the reaction Mo(CO)2(NO)* → Mo(CO)2* + NO* on Mo(110) by optB88-vdW//rev-vdW-DF2 (remark: this method puts whole depositions too far uphill) → reaction energy (each species adsorbed separately) 0.02 eV
the reaction CoCp(CO)2* + H* → Co(CO)2* + CpH* on Co/Si-terminated CoSi2(110) by r²SCAN+rVV10//rev-vdW-DF2 (remark: this method puts whole depositions too far uphill) → reaction energy (each species adsorbed separately) -0.86 eV
the reaction Ru(cyclo[CCHCHCHCH])(C2H5)(CO)2* → Ru(C2H5)(CO)2* + cyclo[CCHCHCHCH]* on Ru(10-15) by optB88-vdW//rev-vdW-DF2 (remark: this method puts whole depositions too far uphill) → reaction energy (each species adsorbed separately) -0.72 eV
hydroxylated monoclinic ZrO₂(-111) facet bearing 4.5 bridging OH groups per square nanometer, reaction [C6H6N]* + MoCl5 → Cl* + [C6H6N]MoCl4 at a full inhibitor layer of aniline (bound by aniline + OH* → C6H6N* + H2O; 2.3 per nm²), less one molecule per cell,, surface cell area 1.33 nm² by HSE06-D3(BJ)//r²SCAN+rVV10 (remark: not checked against measurements; other bonds change too) → reaction energy (from the separated reactants to the separated products) -0.46 eV
the reaction Cu(dmap)2* → Cu(dmap)* + dmap* on Al-terminated θ-CuAl2(001), dmap: 1-dimethylamino-2-propoxide by RPBE//rev-vdW-DF2 (remark: this method puts whole depositions too far uphill) → reaction energy (each species adsorbed separately) -1.04 eV
wurtzite CoO(0001) with 5.7 bridging OH per nm² (a model of native cobalt oxide), reaction [C2H3O2]* + Ru(tmm)(CO)3 → [C2H3O2]Ru(tmm)(CO)2* + CO (Ru(tmm)(CO)3 = tricarbonyl(trimethylenemethane)ruthenium) at a full inhibitor layer of acetic acid (bound by AcOH + OH* → C2H3O2* + H2O; 5.7 per nm²), surface cell area 1.40 nm² by r²SCAN+rVV10 (remark: not checked against measurements) → reaction energy (from the separated reactants to the adsorbed products) 1.22 eV, reaction energy (from the separated reactants to the separated products) 1.35 eV
reaction Si2H6* → 2 SiH3* on Mo/Si-terminated tetragonal MoSi2(110) by rev-vdW-DF2 (remark: not checked against measurements; an adsorbate has partly split) → reaction energy (each species adsorbed separately) 0.00 eV
amorphous SiCN:H with a hydrogen content of 39 at.% (simulation cell Si₃₆N₂₂C₂₈H₅₄), reaction Si-CH3 + HF → Si-F + CH4 of one molecule with one Si-CH3 bond, single site chosen for a low-energy transition state: bond length 1.87 Å, Si under attack with 2 N and 2 C neighbors, departing C with 3 H and 1 Si neighbors and angles to the bond of 110°, 111° and 113° by r²SCAN+rVV10 (remark: this method missed its lab check on reaction energies; the glass is a bond-switching model) → reaction energy (from the free gas and the empty glass, with the by-product removed to the gas, negative if favourable) -1.64 eV
N(CH₃)₂ + NH₃ → HN(CH₃)₂ + NH₂ reaction with all species adsorbed on N/Ti-terminated TiN(100) by RPBE//rev-vdW-DF2 (remark: not checked against measurements) → reaction energy (each species adsorbed separately) 0.12 eV
amorphous Al2O3 with 7.2 OH per nm², reaction [C2H5O]* + Hf(NMe2)4 → NMe2* + [C2H5O]Hf(NMe2)3 (Hf(NMe2)4 = tetrakis(dimethylamido)hafnium) at a full inhibitor layer of ethanol (bound by EtOH + OH* → C2H5O* + H2O; 5.4 per nm²), 1.11 nm² cell by r²SCAN+rVV10 (remark: not checked against measurements; one patch of a glass that a learned potential made; the separated products may be too high; the slab has a lower form) → reaction energy (from the separated reactants to the separated products) 1.04 eV
CCHCHCHC* → CHCHCHC* + C* on Si-terminated Mo₃Si(110) by r²SCAN+rVV10//rev-vdW-DF2 (remark: not checked against measurements) → reaction energy (each species adsorbed separately) 0.70 eV
α-cristobalite SiO₂(101) surface with 4.9 single silanols/nm², etch step (*O)2SnF2 + HF(g) + H2O(g) → (*O)SnF3···*OH + H2O(g) (HF adding across the Sn-O back bond, with H2O as the proton's relay; once the site has reacted with 1 HF; Sn in place of the reacting Si atom; the site also has a dative bond to *OH), cell area 1.63 nm² by HSE06-D3(BJ)//r²SCAN+rVV10 (remark: not checked against measurements; the product is barely a minimum) → reaction energy (from the separated reactants to the adsorbed products, before desorption) -1.15 eV, desorption energy of the gaseous product 0.45 eV
the reaction SiFI* → SiI* + F* on Si-terminated C54-TiSi2(111) by optB88-vdW//rev-vdW-DF2 (remark: not checked against measurements) → reaction energy (each species adsorbed separately) 0.29 eV
reaction Ir(cod)(Cp)* + O* → Ir(Cp)* + cyclo[CH(O)CH2CH2CHCHCH2CH2CH]* on Ir(111), cod: 1,5-cyclooctadiene by r²SCAN+rVV10//rev-vdW-DF2 (remark: this method puts whole depositions too far uphill) → reaction energy (each species adsorbed separately) -2.18 eV
the reaction O2* → 2 O* on Ni-terminated δ-Ni2Si(100) (axes b < a < c) by rev-vdW-DF2 (remark: not checked against measurements) → reaction energy (each species adsorbed separately) -3.60 eV
Si(100)-(2×1) slab fully H-capped at the dimers, one H per dimer atom, etch step (*Si)2(*SiH)GeH + H(g) → (*Si)(*SiH)GeH2 + *Si• (H• breaking the Ge-Si back bond, from the Ge side; Ge in place of the reacting Si atom), 1.18 nm² supercell by HSE06-D3(BJ)//r²SCAN+rVV10 with a CCSD(T) cluster correction (remark: not checked against measurements) → reaction energy (from the separated reactants to the product) -0.74 eV